DFT results

## BiPaO4 [P4/mmm]
r²SCAN results
static dielectric constant: 50.4

## Na2LiGaF6 [No. 146]
r²SCAN results
static dielectric constant: 13.5

## Ba8Hf7TiO24 [No. 12]
r²SCAN results
static dielectric constant: 53.1

## CsTiF5 [No. 123]
GGA-PBEsol results
static dielectric constant: 16.8